First-principles data

GW (G0W0 from PBE) run on ScZnRhO4 (Imma, #74) finished: computed band gap E_g = 1.84 eV
HSE06 run on In3AlSb4 (Pm, #6) finished: computed band gap E_g = 0.72 eV
evGW0@r²SCAN run on RbMgAsBrCl5 (P1, #1) finished: computed band gap E_g = 5.88 eV
DD-RSH-CAM run on ZnInGaS4 (I-4, #82), at the lattice parameters of ZnInGaSe4 finished: computed band gap E_g = 2.89 eV
HSE06 run on SbGaPAs (R3m, #160) (remark: doubtful) finished: computed band gap E_g = 0.31 eV
M08-SO run on AuGaTe2 (P1, #1), biaxial ε_∥ = +0.5%, (001) plane finished: computed band gap E_g = 2.58 eV
BLYP run on BaLaO2Cl (P4mm, #99) finished: computed band gap E_g = 3.30 eV
r²SCAN run on TaFeIrZn (F-43m, #216) finished: computed band gap E_g = 0.00 eV
TPSS run on RhGeO4 (Cmmm, #65), uniaxial strain ε = -1% along [010] finished: computed band gap E_g = 0.00 eV
PBEsol run on Sr2MnO2F2 (I4/mmm, #139), at the lattice parameters of Sr2CuO2F2 finished: computed band gap E_g = 0.00 eV
HSE12s run on BaMgB2O5 (C2, #5), biaxial ε_∥ = +1%, (100) plane finished: computed band gap E_g = 6.40 eV
HSE06 run on CuNiSb2 (P-3m1, #164) finished: computed band gap E_g = 0.00 eV
v2-sregTM run on LiZnSBr (P3m1, #156), at the lattice parameters of LiCdSBr finished: computed band gap E_g = 2.06 eV
PBE0 run on CaAl2C2 (P-3m1, #164), ε_biax = -3.6% in the (0001) plane, all other strains zero finished: computed band gap E_g = 2.27 eV
HSE06 run on ReRh2 (Cmcm, #63), at 7.5 GPa finished: computed band gap E_g = 0.00 eV
HSE06 run on Mg2InBi (P4/mmm, #123) finished: computed band gap E_g = 0.00 eV
HSE06 run on Zr2In (I4/mmm, #139) finished: computed band gap E_g = 0.00 eV
r²SCAN+SOC run on Ta2TiIr (Fm-3m, #225) finished: computed band gap E_g = 0.00 eV
HSE06 run on ZrMo2Si6 (C222, #21) finished: computed band gap E_g = 0.00 eV
DD-RSH-CAM run on RbBrF2 (P6_3/mmc, #194) finished: computed band gap E_g = 8.04 eV
LDA run on FeN2 (Pnnm, #58), at the lattice parameters of RuN2 finished: computed band gap E_g = 0.00 eV
DD-RSH-CAM run on skutterudite CoSb3, at 1.5 GPa (remark: doubtful: the k-points may have missed a band edge, or a crossing of bands) finished: computed band gap E_g = 0.83 eV [lab value: CoSb3 (Im-3): band gap 0.04 eV (from Shubnikov-de Haas data, p-type)]
r²SCAN+D3(BJ) run on 1T-HfS2 (P-3m1), at 4 GPa finished: computed band gap E_g = 0.93 eV [lab value: HfS2 (P-3m1) at ambient pressure: band gap 1.96 eV (indirect)]
HSE06 run on Ba2WO4 (I4/mmm, #139) finished: computed band gap E_g = 0.00 eV
HSE06 run on In4N2PAs (I-4) finished: computed band gap E_g = 0.38 eV
HSE06 run on YPdHgGe2 (I-4m2, #119), at the lattice parameters of YPdZnGe2 finished: computed band gap E_g = 0.00 eV
rSCAN run on Ga4N3As (P3m1) finished: computed band gap E_g = 0.00 eV
RS-DDH run on Mg3SeO2 (Cmc21) finished: computed band gap E_g = 4.19 eV
r²SCAN run on V2SiMoC4 (P3m1), -0.5% biaxial strain in the (0001) plane finished: computed band gap E_g = 0.00 eV
AM05 run on La2InN (P6_3/mmc, #194) finished: computed band gap E_g = 0.00 eV
HSE06 run on Ca2RhGaN (P4/mmm, #123) finished: computed band gap E_g = 0.00 eV
PBEsol run on AgPbTeF (P4/nmm, #129), at 3 GPa finished: computed band gap E_g = 0.71 eV